orthorhombic ordered Ga0.75Al0.25P0.25As0.75 (space group Pmm2, No. 25) by r²SCAN => density 4.609 g/cm³, mean distance to the nearest neighbour 2.425 Å, lattice constant a 3.973 Å, lattice constant b 3.973 Å, lattice constant c 11.23 Å, mean distance from the P site to its 4 nearest neighbours 2.393 Å
V2Ru3Zn (space group P4/mmm), -2.4% uniaxial strain along [001] by PBEsol => volume 13.0 Å³/atom